Simulation summary

With GFN1-xTB (tight binding), we obtain for an antimony atom occupying a selenium lattice site (SbSe) in a sheet of Nb2WS4Se2 (1-in-8 replacement) a near-Fermi-level density of states (DOS, window half-width ≈ 0.4 eV) of 0.757 states/eV per atom.

With GGA-PBEsol, we obtain for the (101) face of tetragonal Ba3Mg2 (P4/mmm, #123) (thickness t = 8.4 Å) (remark: doubtful) a near-Fermi-level density of states (DOS, window half-width ≈ 0.2 eV) of 1.288 states/eV per atom.

With r²SCAN, we obtain for the neutral carbon self-interstitial (C_i) in rhombohedral Hf4MoC5 (R-3m, #166) (supercell size: 30 atoms) a near-Fermi-level density of states (DOS, window half-width ≈ 0.4 eV) of 0.203 states/eV per atom.

With rVV10, we obtain for a freestanding sheet of monoclinic TlGeF2Br (P2_1/m, #11) (number of layers: 1) an E_vac − E_VBM of 5.8 eV.

With EAM (force field), we obtain for tetragonal Ag3Cu2 (P4mm, #99) a polycrystalline shear modulus in the Voigt-Reuss-Hill approximation of 37.90 GPa, a Hill-averaged Young's modulus of 103.2 GPa, an elastic constant C11 of 196.9 GPa, an elastic constant C12 of 75.97 GPa, an elastic constant C13 of 111.6 GPa and an elastic constant C33 of 134.1 GPa.

Calculations on Si substituting for C (site 1 of 2) in Hf8C3N4 (C2/m) (1 in 6) with r²SCAN yield a cell length a of 9.233 Å, a unit-cell parameter b of 9.255 Å, a c-axis length of 6.512 Å, an average nearest-neighbor distance at the 6-coordinate dopant site of 2.434 Å and a volume change per atom of 3.528 %.

With r2SCAN+SOC, we obtain for trigonal HfTaN2 (P-3m1, #164) a near-Fermi-level density of states (DOS, window half-width ≈ 0.2 eV) of 0.402 states/eV per atom and a mean carrier speed at the Fermi energy of 4.892 10⁵ m/s.

Calculations on a platinum atom occupying a silicon lattice site (PtSi) in CsCl-type RuSi (Pm-3m, #221) (1-in-16 replacement) with optB88-vdW (remark: doubtful: it includes the strain energy of another functional's geometry) yield a substitution energy E_sub of 2.0 eV.